Task: estimate the r2SCAN+U and HSE06 result for FeScF6 [R-3].
Answer: ε_inf 2.27, ε0 − ε∞ 5.77, index of refraction 1.51, refractive index anisotropy (Δn) 0.012, R (below Eg) 0.041 and electronic polarizability 7.97 Å³ per formula unit

Task: estimate the HSE06 result for RuSeS [Pmn21].
Answer: ε_inf 13.0, index of refraction 3.60, refractive index anisotropy (Δn) 0.348, R (below Eg) 0.320 and electronic polarizability 9.66 Å³ per formula unit

Task: estimate the r²SCAN result for K3SiF7 [P4/mbm].
Answer: ε_inf 1.93, ε0 − ε∞ 5.56, index of refraction 1.39, refractive index anisotropy (Δn) 0.007, R (below Eg) 0.027 and electronic polarizability 9.09 Å³ per formula unit

Task: estimate the r2SCAN and r2SCAN+rVV10 result for HfGeS4 [Cmc21].
Answer: ε_inf 6.92, ε0 − ε∞ 3.06, index of refraction 2.63, refractive index anisotropy (Δn) 0.519, R (below Eg) 0.202 and electronic polarizability 20.5 Å³ per formula unit

Q: What does HSE06 give for V(BF4)2 [C2/m]?
A: The ε_inf is 1.92, the index of refraction is 1.39, the refractive index anisotropy (Δn) is 0.058, the R (below Eg) is 0.026 and the electronic polarizability is 7.08 Å³ per formula unit.

Task: estimate the HSE06 result for BaAg2SiTeSe3 [P1].
Answer: ε_inf 6.69, index of refraction 2.59, refractive index anisotropy (Δn) 0.224, R (below Eg) 0.196 and electronic polarizability 33.9 Å³ per formula unit

Q: What does r²SCAN give for Nb2P4O15 [P21]?
A: The ε_inf is 2.84, the ε0 − ε∞ is 4.36, the index of refraction is 1.69, the refractive index anisotropy (Δn) is 0.040, the R (below Eg) is 0.065 and the electronic polarizability is 26.8 Å³ per formula unit.

Task: estimate the HSE06 result for Na2Cd(SO4)2 [C2/c].
Answer: ε_inf 2.46, index of refraction 1.57, refractive index anisotropy (Δn) 0.025, R (below Eg) 0.049 and electronic polarizability 12.6 Å³ per formula unit

Q: What does HSE06 give for GaAl7O12 [R-3]?
A: The ε_inf is 3.14, the index of refraction is 1.77, the refractive index anisotropy (Δn) is 0.010, the R (below Eg) is 0.077 and the electronic polarizability is 17.2 Å³ per formula unit.

Q: What does HSE06 give for Cs2Li2TiO4 [P-1]?
A: The ε_inf is 3.03, the index of refraction is 1.74, the refractive index anisotropy (Δn) is 0.025, the R (below Eg) is 0.073 and the electronic polarizability is 14.8 Å³ per formula unit.

Task: estimate the HSE06 result for RbPbIO6 [P6322].
Answer: ε_inf 3.06, index of refraction 1.75, refractive index anisotropy (Δn) 0.319, R (below Eg) 0.074 and electronic polarizability 15.7 Å³ per formula unit

Task: estimate the HSE06 result for Ca2YPtO6 [P21/c].
Answer: ε_inf 6.70, index of refraction 2.59, refractive index anisotropy (Δn) 0.324, R (below Eg) 0.196 and electronic polarizability 20.1 Å³ per formula unit

Task: estimate the r²SCAN result for maricite-type AgMgVO4.
Answer: ε_inf 4.35, ε0 − ε∞ 14.2, index of refraction 2.08, refractive index anisotropy (Δn) 0.136, R (below Eg) 0.124 and electronic polarizability 10.5 Å³ per formula unit

Task: estimate the HSE06 result for ZnMnF4 [Pnc2].
Answer: ε_inf 2.31, index of refraction 1.52, refractive index anisotropy (Δn) 0.014, R (below Eg) 0.043 and electronic polarizability 5.29 Å³ per formula unit

Task: estimate the HSE06 result for BaY2F8 [C2/m].
Answer: ε_inf 2.37, index of refraction 1.54, refractive index anisotropy (Δn) 0.025, R (below Eg) 0.045 and electronic polarizability 11.5 Å³ per formula unit
As measured, BaY2F8 (C2/m) has a refractive index of 1.51 (monoclinic, at 1000 nm, average over directions).

Task: estimate the HSE06 result for LuOBr [P4/nmm].
Answer: ε_inf 3.90, index of refraction 1.97, refractive index anisotropy (Δn) 0.147, R (below Eg) 0.107 and electronic polarizability 6.82 Å³ per formula unit

Q: What does r²SCAN give for Rb2Ti6O13 [C2/m]?
A: The ε_inf is 4.82, the ε0 − ε∞ is 31.3, the index of refraction is 2.20, the refractive index anisotropy (Δn) is 0.224, the R (below Eg) is 0.140 and the electronic polarizability is 36.5 Å³ per formula unit.

Task: estimate the r²SCAN result for TiGeO4 [Cmmm].
Answer: ε_inf 5.38, ε0 − ε∞ 50.7, index of refraction 2.32, refractive index anisotropy (Δn) 0.267, R (below Eg) 0.158 and electronic polarizability 8.40 Å³ per formula unit

Q: What does r²SCAN give for BaSr3F8 [Pm-3m]?
A: The ε_inf is 2.19, the ε0 − ε∞ is 4.83, the index of refraction is 1.48, the refractive index anisotropy (Δn) is 0.000, the R (below Eg) is 0.038 and the electronic polarizability is 13.9 Å³ per formula unit.

Task: estimate the r2SCAN and r2SCAN+rVV10 result for Cs2LiVS4 [Fddd].
Answer: ε_inf 3.65, ε0 − ε∞ 2.65, index of refraction 1.91, refractive index anisotropy (Δn) 0.104, R (below Eg) 0.098 and electronic polarizability 26.9 Å³ per formula unit

Task: estimate the r2SCAN and r2SCAN+rVV10 result for Mg2Ga2Te5 [P-3m1].
Answer: ε_inf 8.42, ε0 − ε∞ 5.20, index of refraction 2.90, refractive index anisotropy (Δn) 0.048, R (below Eg) 0.238 and electronic polarizability 45.4 Å³ per formula unit

Q: What does HSE06 give for CoPO3F·3H2O [P-1]?
A: The ε_inf is 2.39, the index of refraction is 1.55, the refractive index anisotropy (Δn) is 0.046, the R (below Eg) is 0.046 and the electronic polarizability is 9.93 Å³ per formula unit.

Task: estimate the HSE06 result for BaCoTeO5 [C2/c].
Answer: ε_inf 3.68, index of refraction 1.92, refractive index anisotropy (Δn) 0.072, R (below Eg) 0.099 and electronic polarizability 13.0 Å³ per formula unit

Task: estimate the HSE06 result for rutile-type MgH2.
Answer: ε_inf 3.67, index of refraction 1.92, refractive index anisotropy (Δn) 0.011, R (below Eg) 0.099 and electronic polarizability 3.39 Å³ per formula unit
When it is measured, the refractive index is 1.96 (at 589 nm, greatest principal value).